First-principles data

Q: What does DFT (r2SCAN) give for F replacing O (F_{O}) in bixbyite In2O3 in Ia-3 (defect charge of +1)?
A: The F–In distance (4th nearest In atom) is 2.43 angstrom and the k_stretch(F–In) for the 4th nearest In is 0.4 eV/Å².

Task: estimate the DFT (r2SCAN) result for F on N's site in wurtzite InN in P63mc (charge +2).
Answer: F–In distance to the 3 nearest In neighbors 2.41 angstrom, k_stretch(F–In) for the 3 nearest In atoms 0.3 eV/Å², F–In distance (4th nearest In atom) 2.47 angstrom and k_stretch(F–In) for the 4th nearest In -0.1 eV/Å²

Task: estimate the hybrid DFT (HSE06) result for F replacing P (F_{P}) in indium phosphide InP (uncharged defect, fluorine relaxed away from the ideal site, effectively an interstitial with an adjacent vacancy).
Answer: length of each of the 2 shortest F–In contacts, counting neighbors of F and of its unrelaxed position 2.22 angstrom and fluorine–indium separation for the 3rd to 4th closest In atoms in the combined coordination environment of F and its starting site 3.11 angstrom